DFT results

According to HSE06, Li$_4$FeNb$_3$O$_{12}$ (R3) has a calculated E$_{gap}$ of 2.6 eV. At the r2SCAN+rVV10 level, PtPb$_2$Bi$_2$ (P4bm) shows a calculated E$_{gap}$ of 0.0 eV. According to HSE06, cubic antiperovskite lithium oxide chloride has a calculated E$_{gap}$ of 6.4 eV. According to HSE06, Sr$_4$Hf$_3$Si(BO$_3$)$_8$ (P$\bar{1}$) has a calculated E$_{gap}$ of 7.1 eV.